DFT results

## intermetallic CaLa₂Pd₂ in P4/mbm
HISS results
density of states within about 0.2 eV of the Fermi level: 0.717 states/eV per atom

## Ti4CP2N in P-3m1, (11-20) surface, 6.3 Å film
DFT-r2SCAN results
density of states within about 0.2 eV of the Fermi level: 0.487 states/eV per atom

## (100) Hf₄CN surface in I4₁md, 3.8 Å film
BEEF-vdW results
density of states within about 0.2 eV of the Fermi level: 0.970 states/eV per atom

## (101) intermetallic TaCu surface in P4/nmm, 10.4 Å film
DFT-HSE06 results
density of states within about 0.2 eV of the Fermi level: 0.620 states/eV per atom